Computed values

1. clean Ru(0001) surface, reaction MoO2Cl2 → MoO2Cl* + Cl* at a full inhibitor layer of ethanol (bound by EtOH → C2H5O* + ½ H2; 5.7 per nm²), less one molecule per cell,, 1.57 nm² cell: rev-vdW-DF2//r2SCAN+rVV10 (remark: not checked against measurements; the inhibitors move aside, over an unknown barrier) adsorbed-product state energy with respect to the isolated reactants -2.58 eV
2. glassy Ga2O3, Ga atom (bonded to 4 O and 1 H; to 5 O without the defect; 1.73 Å from the defect) at an O vacancy holding one H (charge +1; as H on metal; the missing O was bonded to 3 Ga; nearest metals Ga at 1.7 Å, Ga at 1.8 Å, Ga at 2.4 Å, Ga at 3.0 Å and Ga at 3.1 Å): HSE06 on r2SCAN geometries (remark: such values missed their lab check; a learned potential made the glass; includes a lasting rearrangement of the glass) C_Q(⁷¹Ga) 21.4 MHz